Tl2CaSnO6 [#146]
functional: r2SCAN
ab-plane effective electron mass: 0.25 m_0
electron effective mass m_e* along the c direction: 0.27 m_0

Tl2ZrI2Cl4 [#12]
functional: r2SCAN+rVV10
electron effective mass m*: 2.10 m_0